Task: estimate the GGA-PBEsol result for the trigonal Au2Cu(0001) surface [P-3m1] (film thickness 19.9 Å).
Answer: mean nearest-neighbour (NN) spacing 2.663 angstrom, vertical distance between the film's topmost and bottommost nuclei 17.55 angstrom and shortest interatomic distance 2.661 angstrom

Q: What does GGA-PBE give for a neutral silicon-on-titanium antisite in orthorhombic TiSi [Cmmm] (32-atom cell, Ti-rich growth conditions)?
A: The formation energy E_f is 2.4 eV.